First-principles data

We ran HSE06-D3(BJ)//r2SCAN+rVV10 on the etch step (*Si)2(*SiH)Si(OH) + H2O(g) + H2O(g) → (*Si)2Si(OH)2 + *SiH2 + H2O(g) (H2O breaking the Si-Si dimer bond, with a second H2O as the proton's relay) on Si(100)-(2×1):H with one H on each dimer atom (1.18 nm² cell) (remark: r2SCAN+rVV10 missed its lab check on barriers) and found that its activation barrier relative to the adsorbed state is 1.29 eV, its transition state energy with respect to the separated reactants is 0.45 eV and its reverse activation energy from the adsorbed products is 1.65 eV.